Calculated properties

Y6AsN2S2 [C2/m] by r2SCAN => Im ε_inter at ħω = 3 eV 5.1, Im ε_inter at ħω = 5 eV 6.5
Sc4ZrAl5 [P4/mmm, No. 123] by r2SCAN => Im ε_inter at ħω = 0.5 eV 39, Im ε_inter at ħω = 0.75 eV 22, Im ε_inter at ħω = 1 eV 21, Im ε_inter at ħω = 1.25 eV 24, Im ε_inter at ħω = 1.5 eV 31, Im ε_inter at ħω = 2 eV 30
Ca2IrPd3Ge4 [P-4m2] by r2SCAN => Im ε_inter at ħω = 0.5 eV 44, Im ε_inter at ħω = 0.75 eV 50, Im ε_inter at ħω = 1 eV 34, Im ε_inter at ħω = 1.25 eV 32, Im ε_inter at ħω = 1.5 eV 22, Im ε_inter at ħω = 2 eV 16
LaAg10Al2 [Fmmm, No. 69] by r2SCAN => Im ε_inter at ħω = 3 eV 5.9, Im ε_inter at ħω = 5 eV 4.9
Ba2NiRh3Sn4 [P-4m2, No. 115] by r2SCAN => Im ε_inter at ħω = 0.5 eV 69, Im ε_inter at ħω = 0.75 eV 45, Im ε_inter at ħω = 1 eV 31, Im ε_inter at ħω = 1.25 eV 22, Im ε_inter at ħω = 1.5 eV 15, Im ε_inter at ħω = 2 eV 12
Pt5CdSb [P4/mmm, No. 123] by r2SCAN => Im ε_inter at ħω = 3 eV 11, Im ε_inter at ħω = 5 eV 5.5
Ca2Cu2Sn [Immm] by r2SCAN => Im ε_inter at ħω = 0.5 eV 16, Im ε_inter at ħω = 0.75 eV 20, Im ε_inter at ħω = 1 eV 22, Im ε_inter at ħω = 1.25 eV 37, Im ε_inter at ħω = 1.5 eV 36, Im ε_inter at ħω = 2 eV 19
Y3Ga7Al2 [Cmmm, No. 65] by r2SCAN => Im ε_inter at ħω = 0.5 eV 77, Im ε_inter at ħω = 0.75 eV 59, Im ε_inter at ħω = 1 eV 41, Im ε_inter at ħω = 1.25 eV 37, Im ε_inter at ħω = 1.5 eV 33, Im ε_inter at ħω = 2 eV 29
Pd4Pt4Sb [I4/mmm] by r2SCAN => Im ε_inter at ħω = 0.5 eV 109, Im ε_inter at ħω = 0.75 eV 79, Im ε_inter at ħω = 1 eV 55, Im ε_inter at ħω = 1.25 eV 41, Im ε_inter at ħω = 1.5 eV 32, Im ε_inter at ħω = 2 eV 23
Ag2Zn3Al [C2/c, No. 15] by r2SCAN => Im ε_inter at ħω = 3 eV 8.3, Im ε_inter at ħω = 5 eV 2.7
CaCd4 [Immm, No. 71] by r2SCAN => Im ε_inter at ħω = 0.5 eV 50, Im ε_inter at ħω = 0.75 eV 34, Im ε_inter at ħω = 1 eV 22, Im ε_inter at ħω = 1.25 eV 31, Im ε_inter at ħω = 1.5 eV 30, Im ε_inter at ħω = 2 eV 17
HfZr2Co [Pnma, No. 62] by r2SCAN => Im ε_inter at ħω = 0.5 eV 84, Im ε_inter at ħω = 0.75 eV 61, Im ε_inter at ħω = 1 eV 47, Im ε_inter at ħω = 1.25 eV 38, Im ε_inter at ħω = 1.5 eV 35, Im ε_inter at ħω = 2 eV 23
CaLaCo4B4 [P4/mmm, No. 123] by r2SCAN => Im ε_inter at ħω = 0.5 eV 33, Im ε_inter at ħω = 0.75 eV 20, Im ε_inter at ħω = 1 eV 19, Im ε_inter at ħω = 1.25 eV 21, Im ε_inter at ħω = 1.5 eV 21, Im ε_inter at ħω = 2 eV 13
Nb3ZnC2 [P6_3/mmc, No. 194] by r2SCAN => Im ε_inter at ħω = 0.5 eV 29, Im ε_inter at ħω = 0.75 eV 39, Im ε_inter at ħω = 1 eV 38, Im ε_inter at ħω = 1.25 eV 36, Im ε_inter at ħω = 1.5 eV 38, Im ε_inter at ħω = 2 eV 28
Ba3Pt2Zn2As4 [P-3m1, No. 164] by r2SCAN+rVV10 => Im ε_inter at ħω = 0.5 eV 0.71, Im ε_inter at ħω = 0.75 eV 2.6, Im ε_inter at ħω = 1 eV 4.8, Im ε_inter at ħω = 1.25 eV 11, Im ε_inter at ħω = 1.5 eV 13, Im ε_inter at ħω = 2 eV 7.5
CaPd3As [Imma, No. 74] by r2SCAN => Im ε_inter at ħω = 3 eV 10, Im ε_inter at ħω = 5 eV 5.0